First-principles data

When BaCo4InO7 in F-43m is calculated with r2SCAN+U, the total magnetic moment per atom is 0.00 Bohr magnetons per atom. When Mg3BeSe4 in I-42m, tetragonal (compare: mixture) is calculated with RPBE against the same mixture, the RPBE reaction energy for formation from the competing phases is 37 meV/atom. We ran r2SCAN+rVV10 on Li3TeF in Pm-3m, cubic and found that its heat of formation is -1.92 eV atom⁻¹. We ran r2SCAN+rVV10 on NaCu3ZrS4 in P-43m, cubic and found that its average volume per atom is 20.8 A^3/atom.